MnCdSSe (space group No. 25) (in the ferromagnetic phase) was studied in DFT-HSE06 (remark: doubtful: it includes the strain energy of another functional's geometry), where its formation enthalpy equals -0.9 eV/atom. chalcostibite CuSbS2 (space group Pnma) was studied in rev-vdW-DF2, where its formation enthalpy equals -0.4 eV/atom. Experimentally, CuSbS2 (Pnma) has a formation enthalpy of -119 kJ/mol (298 K, EMF).